Sr3GeS (space group Pm-3m) | BEEF-vdW | lowest optical phonon at the zone centre (negative if imaginary): -37.27 cm⁻¹
TiTa2Si2 (space group P4/mbm) | MACE-MPA-0 (machine-learned potential) | lowest optical phonon at the zone centre (negative if imaginary): 90.08 cm⁻¹